Cd2Hg4TeS3Se2 [No. 1] was studied in PET-OMAD-S (machine-learned potential), where its transverse elastic wave velocity in the polycrystal equals 1.417 km s⁻¹ and its elastic Debye temperature θD equals 157.4 K.
Within PBEsol, B2NP [No. 115] (+2.4% (001) biaxial strain) is found to have a lowest optical-branch frequency at the BZ center (negative for an imaginary mode) of 396.5 cm^-1, a lattice thermal conductivity at 300 K, averaged over x, y and z of 58.24 W/m-K, a κph(300 K) perpendicular to the c axis of 58.63 W/m-K and a mean phonon thermal conductivity κph at 300 K, excluding phonon-isotope scattering of 60.73 W/m-K.